DFT results

| formula | case | method | remark | result |
|---|---|---|---|---|
| bare Ir(111) | C atom (bonded to 3 H and C) of intact adsorbed (1,3-cyclohexadiene)(methylcyclopentadienyl)iridium, coverage 0.98 per nm² | r2SCAN on r2SCAN+rVV10 geometries | partly dissociated, with a bond stretched by over 18% | Q_Bader of C (ground state) -0.02 e |
| hydroxylated α-Al2O3(0001), with 15.3 bridging OH per nm² | C atom (in a molecule with no bond to the surface; bonded to N and 3 C; one of 2 alike) of intact adsorbed SiH2(NHtBu)2, coverage 0.73 per nm² | r2SCAN on r2SCAN+rVV10 geometries | - | Q_Bader of C (ground state) 0.42 e; Bader charge on core-ionised C, counting the hole's positive charge -0.69 e; Bader electrons gained by the adsorbate upon core-hole creation (overestimates the charge transfer) 0.07 |
| (3OH + H₂O)/AlN(0001) with one adsorbate on each top-layer Al | C atom (in C2H3O2; bonded to 2 O and C) of reacted acetic acid (split into C2H3O2 (on Al) and H (on O)), coverage 1.00 per nm² | r2SCAN on r2SCAN+rVV10 geometries | the slab has an unscreened polarization field; the surface is metastable, as it has a lower form; other products may be lower | Q_Bader of C (ground state) 1.64 e |
| clean Cu(100) surface | C atom (in C2H5; bonded to 2 H and C, and to 2 Cu of the surface) of the adsorbed product of the step ZnEt2 → ZnEt* + Et*, coverage 0.99 per nm² | r2SCAN on r2SCAN+rVV10 geometries | the product may have lower forms | Q_Bader of C (ground state) -0.36 e; Bader charge on core-ionised C, counting the hole's positive charge -1.13 e; Bader electrons gained by the adsorbate upon core-hole creation (overestimates the charge transfer) 0.68 |
| diamond(111):H with one H bonded to every top-layer C | surface C atom (bonded to 3 C, and to O of the adsorbate; level with the adsorbate-free surface's top heavy atom) beside reacted atomic O (turned into OH (with H from the slab, on C)), coverage 1.14 per nm² | r2SCAN on r2SCAN+rVV10 geometries | other products may be lower | Q_Bader of C (ground state) 0.48 e; Bader charge on core-ionised C, counting the hole's positive charge -0.54 e |
| pristine (1̄11) facet of m-HfO₂ | C atom (bonded to H and 3 F) of intact adsorbed CHF3, coverage 0.76 per nm² | r2SCAN on r2SCAN+rVV10 geometries | - | Q_Bader of C (ground state) 1.72 e |
| amorphous Si₃N₄ surface with 4.3 NH₂ and 4.3 NH groups per nm² | C atom (in a molecule with no bond to the surface; bonded to 3 H and N; one of 4 alike) of intact adsorbed SiMe2(NMe2)2, coverage 0.86 per nm² | r2SCAN on r2SCAN+rVV10 geometries | one small patch, and a learned potential made the glass; the surface is metastable, as it has a lower form | Q_Bader of C (ground state) 0.32 e; Bader charge on core-ionised C, counting the hole's positive charge -0.78 e; Bader electrons gained by the adsorbate upon core-hole creation (overestimates the charge transfer) 0.08; initial-state C 1s CLS range over like atoms (max − min) 0.31 eV |
| α-cristobalite SiO2(101) with 4.9 single silanols per nm² | C atom (in a molecule with no bond to the surface; bonded to 3 H and C; one of 4 alike) of intact adsorbed Ni(acac)2, coverage 0.61 per nm² | r2SCAN on r2SCAN+rVV10 geometries | - | Q_Bader of C (ground state) 0.03 e; Bader charge on core-ionised C, counting the hole's positive charge -1.13 e; Bader electrons gained by the adsorbate upon core-hole creation (overestimates the charge transfer) 0.05; initial-state C 1s CLS range over like atoms (max − min) 0.06 eV |
| bare TiN(100) | C atom (bonded to 2 H, O and C; one of 4 alike) of intact adsorbed Si(OEt)4, coverage 0.86 per nm² | r2SCAN on r2SCAN+rVV10 geometries | - | Q_Bader of C (ground state) 0.55 e; initial-state C 1s CLS range over like atoms (max − min) 0.31 eV |
| clean Ti(0001) surface | C atom (in C5H14NSi; bonded to 3 H and Si; one of 3 alike) of reacted SiMe3(NMe2) (split into C5H14NSi (on Ti) and H (on Ti)), coverage 0.84 per nm² | r2SCAN on r2SCAN+rVV10 geometries | other products may be lower; the hole is probably overscreened in this small cell; a charge-transfer final state, so the main line may lie higher | Bader charge on core-ionised C, counting the hole's positive charge -1.39 e; Bader electrons gained by the adsorbate upon core-hole creation (overestimates the charge transfer) 0.55 |
| 4H-silicon carbide | point defect Cl_C, 4H polytype, charge +1, on the C site with 4 Si at 1.88 to 1.90 Å, atom: C with 4 Si at 1.82 to 1.91 Å, 3.1 Å from the defect | r²SCAN | the ground state's spin is unsure | QTAIM atomic charge of C in the ground state -2.73 e; Δq_Bader(C) relative to the pristine bulk 0.00 e |
| fluorine-passivated Si(100)-2×1 surface with a single F on every dimer atom | C atom (in C6H16NSi; bonded to H, N and 2 C; one of 2 alike) of reacted SiH3(NiPr2) (split into C6H16FNSi (with F from the slab, with no bond to the surface) and H (on Si)), coverage 0.85 per nm² | r2SCAN on r2SCAN+rVV10 geometries | other products may be lower | Q_Bader of C (ground state) 0.42 e; Bader charge on core-ionised C, counting the hole's positive charge -0.70 e; Bader electrons gained by the adsorbate upon core-hole creation (overestimates the charge transfer) 0.07 |